Simulation summary

RPBE//rev-vdW-DF2 run on the reaction HCHO* → HCO* + H* on Mo(110) precovered with 2.3 (EtCp) per nm², 1.75 nm² cell (remark: any barrier to entering the layer is left out) finished: energy of the transition state relative to the gas-phase reactant = -0.66 eV
optB88-vdW//rev-vdW-DF2 run on reaction Ti(N(CH3)2)3(Cp)* → Ti(cyclo[CCHCHCHCH])(N(CH3)2)3* + H* on Si-terminated C54-TiSi2(111) precovered with 8.8 Cl per nm², slab cell with a surface area of 1.82 nm² (remark: the same calculation in rev-vdW-DF2 missed its lab check on clean surfaces' barriers; the surface itself rearranges; counts from the reactant's rearranged layer; the top may be too high, as its layer is in a higher form than the reactant's; may include a further rebuilding of the surface) finished: energy of the transition state relative to the gas-phase reactant = 1.93 eV
r²SCAN+rVV10//rev-vdW-DF2 run on HCOOH* dissociating to HCO* + OH* on Ru(101̄5) carrying 1.8 preadsorbed (Cp) per square nanometre, slab cell with a surface area of 1.69 nm² (remark: the same calculation in rev-vdW-DF2 missed its lab check on clean surfaces' barriers; any barrier to entering the layer is left out) finished: energy of the transition state relative to the gas-phase reactant = -0.98 eV
rev-vdW-DF2 run on dissociation of adsorbed (CH₃)₂NNH₂ into adsorbed CH₃N(CH₂)NH₂ and H on Ir(111) at an EtCp precoverage of 1.9 nm⁻², slab cell with a surface area of 1.61 nm² (remark: this method missed its lab check on clean surfaces' barriers; any barrier to entering the layer is left out) finished: energy of the transition state relative to the gas-phase reactant = -0.51 eV
optB88-vdW//rev-vdW-DF2 run on RhH(CO)₄(ads) → Rh(CO)₄(ads) + H(ads) on Rh(111) at a CO precoverage of 7.9 nm⁻², slab cell with a surface area of 1.01 nm² (remark: the same calculation in rev-vdW-DF2 missed its lab check on clean surfaces' barriers; only an estimate, as no saddle converged) finished: energy of the transition state relative to the gas-phase reactant = -2.54 eV
r²SCAN+rVV10//rev-vdW-DF2 run on the reaction MoF6* → MoF5* + F* on Si-terminated tetragonal MoSi2(112) precovered with 19.4 Mo per nm², 1.24 nm² cell (remark: the same calculation in rev-vdW-DF2 missed its lab check on clean surfaces' barriers; further bonds break past the saddle) finished: energy of the transition state relative to the gas-phase reactant = -6.30 eV
r²SCAN+rVV10//rev-vdW-DF2 run on the reaction CuCl* → Cu* + Cl* on Al-terminated θ-CuAl2(001) precovered with 5.5 Cu per nm², 1.46 nm² cell (remark: the same calculation in rev-vdW-DF2 missed its lab check on clean surfaces' barriers; the layer has a lower arrangement that the search missed; the surface itself rearranges; the layer rearranges into a lower form than its reference; a lower path, on which other bonds change too, may exist) finished: energy of the transition state relative to the gas-phase reactant = -3.79 eV
r²SCAN+rVV10//rev-vdW-DF2 run on reaction ScCp3* → Sc(cyclo[CCHCHCHCH])Cp2* + H* on Sc/Si-terminated ScSi(010) (axes c < a < b) (remark: the same calculation in rev-vdW-DF2 missed its lab check) finished: energy of the transition state relative to the gas-phase reactant = -1.52 eV
RPBE//rev-vdW-DF2 run on the reaction TiCpCl3* → Ti(cyclo[CCHCHCHCH])Cl3* + H* on Al-terminated γ-TiAl(110) precovered with 7.3 CH3 per nm², 1.37 nm² cell (remark: the barrier may be too high, as the path starts above the reactants' lowest state; the surface itself rearranges; counts from the reactant's rearranged layer; the top may be too high, as its layer is in a higher form than the reactant's; a lower path, on which other bonds change too, may exist) finished: energy of the transition state relative to the gas-phase reactant = 3.92 eV, energy of the transition state less that on the clean surface, both relative to the gas = 2.41 eV
RPBE//rev-vdW-DF2 run on surface Co(CH₂CHCH₂)(CO)₃ splitting into Co(CO)₃ and CH₂CHCH₂, all adsorbed, on Co/Si-terminated CoSi(100) precovered with 2.6 CH₂CHCH₂ per nm², slab cell with a surface area of 1.56 nm² (remark: any barrier to entering the layer is left out) finished: energy of the transition state relative to the gas-phase reactant = 2.29 eV
optB88-vdW//rev-vdW-DF2 run on the reaction Ni(CO)4* → Ni(CO)3* + CO* on Ni-terminated δ-Ni2Si(100) (axes b < a < c) precovered with 13.4 Si per nm², 1.05 nm² cell (remark: the same calculation in rev-vdW-DF2 missed its lab check on clean surfaces' barriers) finished: energy of the transition state relative to the gas-phase reactant = -0.72 eV
optB88-vdW//rev-vdW-DF2 run on reaction Ru(acac)3* → Ru(CH3C(O)CC(CH3)O)(acac)2* + H* on Al-terminated RuAl(100) precovered with 11.2 H per nm², 1.61 nm² cell, acac: acetylacetonate (remark: the same calculation in rev-vdW-DF2 missed its lab check on clean surfaces' barriers; the barrier may be far too high, as the path may not begin at the reactant's lowest pose; any barrier to entering the layer is left out) finished: energy of the transition state relative to the gas-phase reactant = -2.92 eV
rev-vdW-DF2 run on HF* → F* + H* step on Al-terminated Al₃Ti(110) carrying a preadsorbed fluorine density of 15.0 per nm², slab cell with a surface area of 1.4 nm² (remark: this method missed its lab check on clean surfaces' barriers; the layer has a lower arrangement that the search missed; the barrier may be too high, as the path starts above the reactants' lowest state; the surface itself rearranges; counts from the reactant's rearranged layer; the top may be too high, as its layer is in a higher form than the reactant's; may include a further rebuilding of the surface; a lower path, on which other bonds change too, may exist; the saddle is mainly another motion than the bond's breaking) finished: energy of the transition state relative to the gas-phase reactant = 1.42 eV, energy of the transition state less that on the clean surface, both relative to the gas = 1.53 eV
RPBE//rev-vdW-DF2 run on reaction SiH2I2* → SiHI2* + H* on Si-terminated MnP-type RhSi(011) (axes b < a < c) precovered with 4.4 CH2CHCH2 per nm², slab cell with a surface area of 1.58 nm² (remark: the barrier may be too low, as DFT didn't follow the whole path) finished: energy of the transition state relative to the gas-phase reactant = 2.48 eV
RPBE//rev-vdW-DF2 run on SiH₂Cl₂* dissociation to SiHCl₂* + H* on the Ru/Si termination of CsCl-type RuSi(110), Cl-precovered at 7.2 nm⁻², slab cell with a surface area of 0.97 nm² (remark: the surface itself rearranges) finished: energy of the transition state relative to the gas-phase reactant = 1.21 eV, energy of the transition state less that on the clean surface, both relative to the gas = 1.67 eV